1. PtYMgGe2 (I-4m2, no. 119): HSE06 softest optical mode frequency at q = 0 (negative if unstable) 77.94 cm⁻¹
2. PbCdP2 (I-42d, no. 122): BEEF-vdW enthalpy of formation 0.10 eV per atom
3. ilmenite-type NaNbO3 (R-3): PBEsol softest optical mode frequency at q = 0 (negative if unstable) 158.6 cm⁻¹, ⟨ε∞⟩ 4.005, n_avg (long-wavelength limit, mean over directions) 2.001, ne − no -0.419
4. AlKSiO4 (I-4, no. 82): MACE-MPA-0 (machine-learned potential) enthalpy of formation -2.93 eV per atom; vs experimental value: AlKSiO4 (kaliophilite): formation enthalpy = -2124.7 kJ/mol (298.15 K)